Compound & System & Theory & Remark & ⁷¹Ga quadrupole coupling C_Q (eQV_zz/h) [MHz] \\
\hline
amorphous InGaZnO4 (cooled at 3 K/ps) & Ga atom (bonded to 5 O; 3.75 Å from the defect) at an O vacancy (charge +2; the missing O was bonded to 3 In; nearest metals In at 1.9 Å, In at 2.3 Å, In at 2.3 Å, Ga at 3.0 Å and Ga at 3.5 Å) & LAK on r2SCAN geometries & such values missed their lab check; a learned potential made the glass & 6.4 \\